{"compound": "AB-type thermal ALD process for Ru on Ru(10-15) (A = Ru(acac)2(CO)2, B = O2)", "system": "doses: 10 Pa for 2 s then 100 Pa for 10 s, with 5 s purges, acac: acetylacetonate", "method": "a mean-field microkinetic model on optB88-vdW//rev-vdW-DF2 (worse than guessing on published processes)", "remark": "this model missed its lab check; every site acts as a step edge in the model; the precursor already loosens a ligand as it lands; the model has no sink for the precursor's carbon, so any that stays limits growth; saturation is unsure, as dense layers rebuild the surface; self-limited growth", "net Ru GPC at 300 °C [atoms/nm²]": 3.8, "net Ru GPC at 400 °C [atoms/nm²]": 3.8}